## CdHgTe2 [P-6m2], started as Amm2
PBE+D3(BJ) results
average Fermi velocity: 3.540 10⁵ m/s
total-energy difference E − E_P-6m2: -0.96 meV atom⁻¹

## SiC2 [P-3m1], (0001) biaxial strain, ε = -1%
Tersoff (force field) results
remark: without LO-TO splitting
highest phonon wavenumber at q = 0 (without LO–TO splitting): 1338 cm⁻¹

## PbGeAs2 [R3m]
PBE+D3(BJ) results
density ρ: 5.937 g/cm3
average nearest-neighbor distance: 2.528 Å
lattice parameter a: 3.982 Å
cell parameter along the c axis: 26.26 Å
Ge-site bond length averaged over the 4 nearest neighbours: 2.507 Å

## TiPt3S6Se2 [P3m1], (0001) biaxial strain, ε = +1.2%
PBE+D3(BJ) results
theoretical VBM–CBM gap: 0.00 eV